| Compound | Symmetry | System | Functional | Surface energy per unit area [J/m2] |
|---|---|---|---|---|
| PbSiC2 | R3m | (11-20) surface, 3.4 Å film | DFT (PBE) | 0.96 |